{"compound": "hexagonal Ag2CuNiIn4", "space_group": "P-6m2", "system": "1/1 SL", "method": "PBEsol", "enthalpy of formation [eV per atom]": 0.07}
{"compound": "tetragonal TaSbRh6", "space_group": "P4/mmm", "system": "1/1 SL", "method": "AM05", "remark": "doubtful: it includes the strain energy of another functional's geometry", "enthalpy of formation [eV per atom]": -0.46}
{"compound": "cubic antiperovskite Ca3GeO", "space_group": "Pm-3m", "method": "LDA", "remark": "doubtful: it includes the strain energy of another functional's geometry", "enthalpy of formation [eV per atom]": -1.78}
{"compound": "orthorhombic Rh4CuAl3", "space_group": "Pmmm", "method": "MACE-MPA-0 (machine-learned potential)", "enthalpy of formation [eV per atom]": -0.85}
{"compound": "monoclinic Hf2CuPd", "space_group": "P21/m", "system": "2/2 SL", "method": "HSE06", "enthalpy of formation [eV per atom]": -0.48}
{"compound": "monoclinic BeHgSiGeAs4", "space_group": "P2", "system": "2/2 SL", "method": "MACE-MPA-0 (machine-learned potential)", "enthalpy of formation [eV per atom]": -0.04}
{"compound": "tetragonal TaSi2", "space_group": "I4/mmm", "method": "RPA@r2SCAN", "enthalpy of formation [eV per atom]": -0.35, "experiment": "TaSi2 (P6222): formation enthalpy = -27.9 kcal/mol (298 K)"}
{"compound": "orthorhombic Nb3V3Ru2", "space_group": "Amm2", "system": "1/1 SL", "method": "r2SCAN", "enthalpy of formation [eV per atom]": -0.22}